| Formula | Case | Method | Remark | Pt 4f core-electron binding energy (CEBE) minus its mean inside the electrode without the defect [eV] | Pt 4f initial-state shift with respect to the average binding energy in the electrode interior of the defect-free stack [eV] | Screening contribution to the Pt 4f binding-energy shift, referenced to the average inside the electrode of the defect-free stack [eV] |
|---|---|---|---|---|---|---|
| monoclinic HfO2(010) between platinum(111) electrodes | Pt atom (bonded to 1 C at 1.98 Å, 6 Pt at 2.70 to 3.08 Å and 1 Hf at 3.06 Å; bonded to the added C; 0.3 Å outside the electrode's outer plane) at C on O's site (1.3 Å outside the electrode's outer plane) in a stack | PBEsol ΔSCF on r2SCAN geometries | atoms' shifts narrowly missed their lab check; one small model of the interface; atoms move off their sites | 0.55 | 0.16 | 0.39 |